DFT-PBEsol run on ordered Si0.5Ge0.25Sn0.25(11-20) slab (R3m, #160), 6.1 Å film, hydrogen-capped finished: VBM depth below vacuum = 4.70 eV
WC run on NaZnSb (P4/nmm), (100) surface, 6.6 Å film finished: VBM depth below vacuum = 3.32 eV
DFT-PBEsol run on monoclinic GaInO3(100) slab (C2/m, #12), 19.1 Å film finished: VBM depth below vacuum = 6.69 eV
DFT-r2SCAN run on ZrSSe (P-3m1, #164), 2D slab, 4 layers finished: VBM depth below vacuum = 6.17 eV
HSE06@PBE run on α-cristobalite SiO2 (P41212), (001) surface, 6.9 Å film finished: VBM depth below vacuum = 9.31 eV; vs lab value: SiO2 (amorphous): ionisation energy = 9.4 eV
WC run on Sn2CdTe3(10-10) slab (P-3m1, #164), 7.8 Å film finished: VBM depth below vacuum = 4.56 eV
HSE06@PBE run on ordered Ge0.25Si0.75(010) slab (Imm2, #44), 6.4 Å film, hydrogen-capped finished: VBM depth below vacuum = 4.98 eV
r²SCAN+D4 run on In3GaSe3S (Cm), sheet, 2 layers (remark: doubtful) finished: VBM depth below vacuum = 5.89 eV